Computed values

1. tetragonal TiGe2 (I4/mmm, No. 139), at the lattice parameters of MoGe2: PET-OMAD-S (machine-learned potential) elastic modulus C11 146.4 GPa, elastic modulus C12 172.7 GPa, elastic modulus C13 112.0 GPa, elastic modulus C33 256.3 GPa, elastic modulus C44 123.3 GPa
2. Co2C (Pnnm), +0.8% uniaxial strain along [001]: r2SCAN mean density of states in a window of roughly ±0.2 eV centred on E_F 0.893 states/eV per atom, strain energy E_s 0.593 meV per atom, σ_uniaxial (tensile > 0) 2.613 GPa